DFT results

r²SCAN with semicore states run on amorphous InGaZnO4 generated with a cooling rate of 3 K/ps, O atom (bonded to 1 In and 2 Ga at 1.84 to 2.24 Å), defect-free, melt-quenched sample 3 (remark: such values missed their lab check; a learned potential made the glass) finished: quadrupole coupling C_Q of ¹⁷O = 4.19 MHz
LAK on r²SCAN geometries run on a-InGaZnO (In:Ga:Zn = 3:1:2), O atom (bonded to 2 In and 2 Zn at 1.98 to 2.18 Å), defect-free, melt-quenched sample 2 (remark: such values missed their lab check; a learned potential made the glass) finished: quadrupole coupling C_Q of ¹⁷O = 2.41 MHz